Simulation summary

Ta2Al3 (Fdd2)
functional: DFT-r2SCAN
EFG tensor eigenvalue Vzz for Ta: -10.7 ×10²¹ V/m²
asymmetry parameter η of the Ta EFG tensor: 0.51
Ta quadrupolar coupling constant CQ (absolute value): 818 MHz
highest nuclear quadrupole resonance frequency of tantalum: 171 MHz

VAlB4 (P6/mmm)
functional: DFT-r2SCAN
V 3d electron count per atom (filled states): 3.8
centroid of the occupied V 3d PDOS (EF = 0): -3.02 eV
Al 3p electron count per atom (filled states): 1.4
centroid of the occupied Al 3p PDOS (EF = 0): -8.86 eV
B 2p electron count per atom (filled states): 2.7
centroid of the occupied B 2p PDOS (EF = 0): -6.00 eV

Sc4BBr5 (C2/m)
functional: DFT-r2SCAN
ħω_p: 1.95 eV
rms band velocity at the Fermi level: 2.76 ×10⁵ m/s
product of electrical resistivity ρ and carrier mean free path λ: 39.1 ×10⁻¹⁶ Ω m²
ωp,min: 0.49 eV
largest principal plasma frequency: 3.20 eV
resistivity–mean free path product along the best axis: 14.9 ×10⁻¹⁶ Ω m²

Ti2TeS6 (C2/m)
functional: r2SCAN+rVV10
computed minimum vertical band gap in the presence of SOC: 0.49 eV